Simulation summary

| compound | symmetry | case | method | average DOS within approximately ±0.2 eV of the Fermi level [states/eV per atom] |
|---|---|---|---|---|
| hexagonal InTi2B | No. 194 | on the lattice of Ti2InC | LDA (VWN) | 0.596 |